{"formula": "α-Al2O3", "case": "pair made of substitutional Ge on the Al site and substitutional Mg on the Al site (GeAl–MgAl), charge +1, spin 1/2, about C1 symmetry, nucleus: Ge with 6 O at 1.86 to 1.95 Å, part of the defect, 4.0 Å from the atom with the most spin", "xc": "DD-PBE0 on HSE06 geometries", "remark": "HSE06, which gave the structure, may spread the hole too far; the isotropic part lacks core polarization", "isotropic component of the germanium-73 hyperfine tensor [MHz]": 0.01, "uniaxial part (A∥ − A_iso)/2 of the Ge-73 hyperfine tensor [MHz]": -0.04}
{"formula": "amorphous Ga-Zn mixed oxide with a molar Ga-to-Zn ratio of 1:5", "case": "O atom (bonded to 1 Ga and 2 Zn at 1.85 to 1.93 Å), quenched, defect-free, sample ID 4", "xc": "LAK on r2SCAN geometries", "remark": "such values missed their lab check; a learned potential made the glass", "electric quadrupole coupling constant C_Q of the O-17 nucleus [MHz]": 4.00}
{"formula": "B interface diffusion at the Rh(111) ∥ TaN(0001) CSL interface (WC-type TaN, N termination)", "case": "periodic interface cell with 16:13 surface cells, 13.9° between the lattices, TaN strain 1.5% × 1.5%", "xc": "DFT (PBEsol)", "remark": "the same calculation in r2SCAN missed its lab check; an idealized interface", "segregation energy from the Rh lattice interior, most stable bulk site as reference (negative = stable segregation) [eV]": -0.27}
{"formula": "cleavage of HCOOH* into COOH* and H* on the (0001) face of ruthenium predosed with 1.9 chd per square nanometre", "case": "1.59 nm² cell, chd: 1,3-cyclohexadiene", "xc": "rev-vdW-DF2", "remark": "this method missed its lab check on clean surfaces' barriers; any barrier to entering the layer is left out", "transition-state energy referenced to the vapour-phase reactant [eV]": -0.52}
{"formula": "amorphous In-Zn mixed oxide with a molar In-to-Zn ratio of 2:1", "case": "In atom (neighbours O at 2.03, 2.12, 2.18, 2.24 and 2.26 Å; nearest metal In at 3.08 Å; 3.99 Å from the defect) at an O vacancy (charge +2; the missing O was bonded to 3 In and 1 Zn; nearest metals Zn at 2.1 Å, In at 2.4 Å, In at 2.5 Å, In at 3.0 Å and Zn at 3.7 Å)", "xc": "r2SCAN meta-GGA", "remark": "not checked against measurements; a learned potential made the glass; includes a lasting rearrangement of the glass; without the cell's charged background, about 0.2 eV higher per unit of positive charge; with the core hole its sign may differ", "initial-state ΔBE(In 1s) vs. the In mean in the defect-free film [eV]": 0.18, "In 1s binding energy shift in the initial-state approximation, relative to the same atom without the defect [eV]": 0.48}
{"formula": "gas-phase ion-pair formation e⁻ + La(OH)(OiPr)2 → La(OiPr)2⁺ + OH⁻ + e⁻", "xc": "r2SCAN-D4//ωB97X-D3(BJ)", "remark": "not checked against measurements", "minimum energy thermochemically required for the reaction at 0 K [eV]": 8.02}
{"formula": "adsorbate-free GaP(110)", "case": "etch step *PH2 + *PH → *P + PH3(g) (PH3 forming from PH2 and a neighbouring PH; once the site has reacted with 3 HCl), 1.25 nm² slab model", "xc": "r2SCAN+rVV10", "remark": "not checked against measurements; a better way to the gas may need less; the initial surface may have a lower form", "overall activation energy (maximum energy rise from any state to any later state, desorption included) [eV]": 2.28}
{"formula": "wurtzite GaN", "case": "pair made of substitutional Al on the Ga site and substitutional Li on the Ga site (AlGa–LiGa), charge 0, spin 1, about C1 symmetry, nucleus: Ga with 4 N at 1.93 to 1.95 Å, 1.95 Å from the atom with the most spin, the higher in isotropic coupling's size of 2 such", "xc": "HSE06 hybrid DFT", "remark": "the isotropic part lacks core polarization", "⁶⁹Ga A-tensor eigenvalue of least magnitude [MHz]": -50.8, "intermediate-magnitude principal value of the ⁶⁹Ga hyperfine tensor [MHz]": -52.5, "largest-magnitude principal value of the ⁶⁹Ga hyperfine tensor [MHz]": -53.4}
{"formula": "Pca2₁ HfO2 with Al on 3.12% and P on 3.12% of the cation sites", "case": "zero stress, single Hf30AlPO64 SQS, single domain, axis 1 ∥ long axis, axis 3 ∥ P (fluorite reference)", "xc": "HSE06 hybrid DFT", "remark": "not checked against measurements; a more distorted form of the stress-free polar phase is lower", "d33 [pm/V]": -1.8, "d31 [pm/V]": -9.0, "d32 [pm/V]": -1.9, "d15 [pm/V]": -7.2, "d24 [pm/V]": 6.8, "effective d33,f of a film clamped by its substrate, along c [pm/V]": -4.25}
{"formula": "gas-phase ligand-exchange intermediate (reactants Hf(CH3O)2(CH3)2 + Al(CH3)3, products Hf(CH3O)(CH3)3 + Al(CH3O)(CH3)2)", "case": "spin multiplicity 1, containing both the breaking and the forming bonds", "xc": "PBE0-D3(BJ)//ωB97X-D3(BJ)", "remark": "not checked against measurements", "298 K enthalpy referenced to the isolated reactants [kJ mol⁻¹]": -104.7}
{"formula": "BN", "sg": "F-43m", "case": "O on N's site next to a vacancy of N, charge +1, spin 1/2, about Cs symmetry, nucleus: N with 4 B at 1.54 to 1.56 Å, 2.54 Å from the atom with the most spin, mean of 2 alike", "xc": "DD-PBE0 on HSE06 geometries", "remark": "this charge is never the stable one", "isotropic ¹⁴N hfcc [MHz]": 12.6, "¹⁴N dipolar HFCC A_dip (A∥ = A_iso + 2A_dip) [MHz]": 1.98, "spin-up minus spin-down electron count in the atom's Voronoi cell [electrons]": 0.033}
{"formula": "homogeneous gas-phase protolytic reaction between Ta(CH3)2Cl2F and HF producing Ta(CH3)Cl2F2 and CH4", "xc": "CCSD(T)//ωB97X-D3(BJ)", "remark": "the same calculation in ωB97M-V missed its lab check on transition metals' reaction enthalpies", "enthalpy change from reactants to products at 298 K [kJ mol⁻¹]": -171.6}
{"formula": "vacant As site near the interface of Al2O3 with As-terminated GaAs(001)", "case": "IF 1, upper As-terminated (001) GaAs face against Al2O3, depth 0.7 Å in GaAs, NN: 2 Al, 2 Ga", "xc": "HSE06 hybrid DFT", "remark": "one site in one model; one charge is only metastable; includes a wider rearrangement of the stack; the defect moves or rebonds away from this site; the carrier is trapped on other atoms nearby; this method missed its lab check", "(-1/-2) charge transition level above the VBM of GaAs [eV]": 1.57, "E_C − E_t (-1/-2, GaAs) [eV]": -0.33, "ε(-1/-2) − E_VBM, a-Al2O3 [eV]": 5.56, "separation between the amorphous Al2O3 conduction-band edge and the -1/-2 trap level, E_C − E_t [eV]": -0.12}
{"formula": "amorphous Ga-Zn mixed oxide with a molar Ga-to-Zn ratio of 1:2", "case": "Ga atom (bonded to 4 O at 1.82 to 1.85 Å), quenched, defect-free, sample ID 6", "xc": "r2SCAN with semicore states", "remark": "such values missed their lab check; a learned potential made the glass; the sign means little, as η is near 1", "⁷¹Ga quadrupole coupling C_Q (eQV_zz/h) [MHz]": 11.8}
{"formula": "6-fold site of α-AlF3(01-12)", "case": "reaction Al* + 3 F* + 2 H(Me2amd)(g) → Al vacancy + AlF(Me2amd)2(g) + 2 HF(g) (Me2amd = N,N'-dimethylacetamidinate) at a top Al atom (originally bonded to 6 F), A = 1.92 nm² per surface cell", "xc": "rev-vdW-DF2//r2SCAN+rVV10", "remark": "r2SCAN+rVV10 missed its lab check on which materials etch", "energy of the overall reaction per atom removed [eV]": 5.06}
{"formula": "H2O* → OH* + H* on Rh(211) precovered with 7.5 O/nm²", "case": "lateral cell area: 1.07 nm²", "xc": "rev-vdW-DF2", "breaking O-H bond distance at the TS [angstrom]": 1.50, "imaginary frequency of the transition state (magnitude, rigid slab) [cm^-1]": 704, "net QTAIM charge on the adsorbate in the transition state [e]": -0.24, "ZPE difference between transition state and initial state [eV]": -0.20}
{"formula": "4H-SiC", "case": "pair made of substitutional Al on the Si site and substitutional Be on the Si site (AlSi–BeSi), 4H polytype, charge -1, spin 1, on the hexagonal site of Si and the hexagonal site of Si, about C1 symmetry, nucleus: Si with 4 C at 1.86 to 1.90 Å, 1.86 Å from the atom with the most spin", "xc": "PBEsol on HSE06 geometries", "remark": "the ground state is unsure; the isotropic part lacks core polarization", "A_iso(²⁹Si) [MHz]": 7.61, "²⁹Si anisotropic HFCC A_aniso (A∥ = A_iso + 2A_aniso) [MHz]": -0.52}
{"formula": "diamond-cubic Ge", "sg": "Fd-3m", "case": "S on Ge's site next to interstitial O, at the measured lattice, charge +1, spin 1/2, about C1 symmetry, nucleus: Ge with 4 Ge at 2.44 to 2.45 Å, 6.08 Å from the atom with the most spin", "xc": "PBEsol on HSE06 geometries", "spin-up minus spin-down electron count in the atom's Voronoi cell [electrons]": 0.020}
{"formula": "near-interfacial V_Si center in a HfSiO4-on-Si(001) stack", "case": "8.6 Å inside the Si from Si/HfSiO4 interface 1 (top (001) face of Si), site with 4 bonds to Si", "xc": "HSE06 hybrid DFT", "remark": "one site in one model; this method missed its lab check", "isotropic hyperfine coupling constant A_iso of the 29Si nucleus with the most spin density, charge state +1 [MHz]": -265.7}
{"formula": "CHCHCCHC* → CHCHCCC* + H* on Co/Si-terminated CoSi2(110)", "xc": "rev-vdW-DF2", "breaking C-H bond distance at the TS [angstrom]": 1.65, "imaginary frequency of the transition state (magnitude, rigid slab) [cm^-1]": 908, "net QTAIM charge on the adsorbate in the transition state [e]": -2.75, "ZPE difference between transition state and initial state [eV]": -0.16}
{"formula": "amorphous In-Zn mixed oxide with a molar In-to-Zn ratio of 1:3", "case": "Zn atom (neighbours O at 1.91, 2.00, 2.07 and 2.41 Å; H at 1.65 Å; nearest metal Zn at 2.86 Å; 1.65 Å from the defect) at an O vacancy with one H 3.7 Å away (charge -1; as H on metal; the missing O was bonded to 4 Zn; the metals nearest to the vacant site are Zn at 1.3 Å, Zn at 1.7 Å, Zn at 1.7 Å, Zn at 2.8 Å and In at 3.3 Å)", "xc": "HSE06 on r2SCAN geometries", "remark": "such values missed their lab check; a learned potential made the glass; it may ionize in a larger cell; metals trap two of the electrons, and in HSE06 such forms are almost never as stable as charge +1; includes a lasting rearrangement of the glass", "zinc-67 quadrupolar coupling C_Q [MHz]": 18.9, "quadrupolar asymmetry parameter η_Q": 0.56}
{"formula": "w-AlN", "case": "pair made of substitutional B on the Al site and substitutional Hf on the Al site (BAl–HfAl), charge -1, atom: N with 1 B at 1.67 Å, 2 Al at 1.89 Å and 1 Hf at 2.07 Å, 1.7 Å from the defect", "xc": "r2SCAN meta-GGA", "remark": "the ground state's spin is unsure", "net Bader charge on N in the ground state [e]": -2.12, "defect-induced change in the Bader charge on nitrogen [e]": 0.28}
{"formula": "the reaction Al(CH2CHCH2)I* → Al(CH2CHCH2)* + I* on Al-terminated NiAl(100)", "xc": "harmonic transition-state theory on rev-vdW-DF2", "remark": "this method missed its lab check on barriers", "log10 of the forward rate constant in s⁻¹ at 200 °C": 11.9, "log10 of the forward rate constant in s⁻¹ at 300 °C": 11.9, "log10 of the forward rate constant in s⁻¹ at 400 °C": 11.9, "log10 of the reverse rate coefficient in s⁻¹ per surface site at 300 °C, for unit coverages of the reacting species": 9.0}
{"formula": "cubic BN (F-43m) with a 3.12% C fraction on the B sublattice (2.7×10²¹ cm⁻³)", "case": "periodic doping, neutral charge state, lattice vectors held at pristine r2SCAN values, 3m symmetry at the dopant, SOC off", "xc": "HSE06 on r2SCAN geometries", "remark": "not checked against measurements; the valence band edge is ill-defined", "calculated average majority-spin C p-level energy in the gap above the valence-band edge [eV]": 3.56, "calculated onset of the majority-spin C p-derived gap state above the VBM [eV]": 3.48, "calculated highest energy of the majority-spin C p-like gap state above the top of the valence band [eV]": 3.67, "occupancy of the majority-spin C p level in the band gap [%]": 100, "C weight of the majority-spin C p gap level [%]": 46}
{"formula": "Zn-Ti co-doped wurtzite AlN with 8.33% Zn and 8.33% Ti on the cation sites", "case": "(0001) film, +2% biaxial strain, Al40Zn4Ti4N48 SQS cell, homogeneous polarization switching via the h-BN-like structure", "xc": "DFT (PBEsol)", "remark": "the same calculation in r2SCAN+rVV10 missed its lab check; real films switch at far lower fields", "E_c,int from the path's maximum slope, forward direction [MV/cm]": 19.8, "intrinsic E_c from the steepest slope of the path (backward) [MV/cm]": 19.2}
{"formula": "the reaction H2* → 2 H* on Al/Rh-terminated RhAl(110) precovered with 6.9 Cl per nm²", "case": "1.01 nm² cell", "xc": "harmonic transition-state theory on optB88-vdW//rev-vdW-DF2", "remark": "the same calculation in rev-vdW-DF2 missed its lab check on clean surfaces' barriers", "log10 of the forward rate constant in s⁻¹ at 200 °C": 12.6, "log10 of the forward rate constant in s⁻¹ at 300 °C": 12.7, "log10 of the forward rate constant in s⁻¹ at 400 °C": 12.8, "log10 of the reverse rate coefficient in s⁻¹ per surface site at 300 °C, for unit coverages of the reacting species": 11.0}
{"formula": "Pt(111) slab with a p(2×2) array of O adatoms in threefold fcc positions (¼ monolayer)", "case": "Pt atom (in C9H15Pt; bonded to 8 C) of the adsorbed product of the step Pt(MeCp)Me3 → C9H15Pt* + H* (Pt(MeCp)Me3 dissociates at a C-H bond of the ring's methyl), coverage = 0.94/nm2", "xc": "r2SCAN on r2SCAN+rVV10 geometries", "remark": "the program warned about the relaxation's electronic state; the product may have lower forms", "Pt Bader charge (ground state) [e]": 0.48, "final-state partial charge on Pt from Bader analysis, including the charge of the core hole [e]": 0.44, "adsorbate Bader electron gain in the core-hole state (overstates charge transfer)": 0.83}
{"formula": "O2 molecule at an interstitial site in amorphous InGaZnO with an In:Ga:Zn ratio of 3:1:1", "xc": "DD-PBE0", "remark": "a learned potential made the glass; not checked against measurements, and a related check on crystals missed", "std. dev. over void-side sites of the effective correlation energy U [eV]": 0.38}
{"formula": "baddeleyite-type HfO2", "case": "pair made of substitutional S on the O site and substitutional Sn on the Hf site (SO–SnHf), charge +1, spin 1/2, on the O site with 3 Hf at a mean 2.08 Å, about C1 symmetry, nucleus: O with 4 Hf at 2.15 to 2.24 Å, 2.84 Å from the atom with the most spin", "xc": "r2SCAN on HSE06 geometries", "remark": "this charge is never the stable one", "¹⁷O nuclear quadrupole coupling e²Qq/h [MHz]": -0.64, "spin-up minus spin-down electron count in the atom's Voronoi cell [electrons]": 0.045}
{"formula": "Si", "sg": "Fd-3m", "case": "Re dopant on the Si lattice site at the Shockley partial with 30° between its line and Burgers vector, Burgers vector 1/6⟨112⟩, line along ⟨110⟩, glide plane (111), core structure: glide set, with its core atoms paired along the line, one defect per 15.4 Å of line", "xc": "r2SCAN meta-GGA", "remark": "this method missed its lab check", "dislocation binding energy of the defect with charge -1, positive if attractive [eV]": 0.32, "dislocation binding energy of the defect with charge 0, positive if attractive [eV]": 0.38}
{"formula": "pristine β-Si3N4(0001)", "case": "band of the antisymmetric deformation of CH3 bonded to Si (mixed with the umbrella of CH3 bonded to N; 5 modes per cell) at the reacting site after the step SiMe3(NMe2) → SiMe3* + NMe2*, A_cell = 1.5 nm²", "xc": "r2SCAN+rVV10", "remark": "the product may have lower forms", "fraction of the band's vibrational character from the assigned motion [%]": 73}
{"formula": "reactant adduct in the vapor-phase ligand-exchange step Ta(C2H5)F4 + Zn(C2H5)2 → Ta(C2H5)2F3 + Zn(C2H5)F", "case": "calculated as a singlet", "xc": "ωB97X-D3(BJ)", "Ta-F internuclear distance for the bond broken in going from reactants to products [angstrom]": 1.91, "Ta-F Mayer bond order (bond broken by the reaction)": 0.89, "Zn-C internuclear distance for the bond broken in going from reactants to products [angstrom]": 2.02, "Zn-C Mayer bond order (bond broken by the reaction)": 0.77, "distance between the Ta and C atoms that become bonded in the reaction [angstrom]": 2.72, "bond order (Mayer) of the Ta–C bond formed on going from reactants to products": 0.22}